DFT results

DFT (r2SCAN) run on Pb2Sc4HfO12 (P1) finished: energy of formation = -2.90 eV per atom
DFT (r2SCAN) run on Zr2BN (Cmcm, no. 63) finished: energy of formation = -1.37 eV per atom
DFT (r2SCAN) run on chromium monoboride (Pnma, no. 62) finished: energy of formation = -0.40 eV per atom [measured: CrB (Cmcm): formation enthalpy -75.3 kJ/mol (298.15 K)]
hybrid DFT (HSE06) run on Tl4Sr3O5 (thallium strontium oxide) (P21/m, no. 11) finished: energy of formation = -1.62 eV per atom
r2SCAN+rVV10 run on K3SrY2Sc6Ni6Bi7Se3 (R3m) finished: energy of formation = -0.97 eV per atom
r2SCAN+rVV10 run on Mo4SiSe8 (F-43m, no. 216) finished: energy of formation = -0.65 eV per atom
DFT-PBEsol run on Ta3CrC4 (Pm-3m) finished: energy of formation = -0.45 eV per atom
r2SCAN+rVV10 run on Ba2In2Se5 (C2/c) finished: energy of formation = -1.47 eV per atom